Calculated properties

With rev-vdW-DF2, we obtain for SiCl3 adsorbed on Si-terminated IrSi(011) (axes b < a < c) precovered with 10.2 P per nm² (1.57 nm² cell) (remark: the surface itself rearranges; an adsorbed state may be short-lived) a shortest bond from adsorbate Si to surface P of 2.27 Å and a longest Cl-Si bond length within the adsorbate of 2.07 Å.